formula, symmetry, functional, remark, energy of mixing from CuSiO3 and CuSiS3 in the Pmma structure [meV/atom]
Cu2Si2S3O3, "Pmm2, no. 25", PBEsol+D3(BJ), doubtful: it includes the strain energy of another functional's geometry, 92.38